Simulation summary

- NiFeAs4O8 (No. 117): r²SCAN+U shear modulus of elasticity 27 GPa, Young modulus 72 GPa
- TaW (No. 227): r²SCAN formation energy from the elements -0.07 eV atom⁻¹
- ErAgSe2 (No. 19): r²SCAN calculated density 7.39 g/cm^3, decomposition energy (negative if stable) 7 meV/atom [experimental value: density 7.32 g/cm³ (orthorhombic, AgErSe2 type, X-ray density)]
- Ge4SiS6 (No. 9): r²SCAN+D4 shear modulus of elasticity 7 GPa, Young modulus 20 GPa